DFT-HSE06 gives the Y4LaP5 (100) surface (Immm) (8.0 Å thin film) an ionisation energy of 3.98 eV.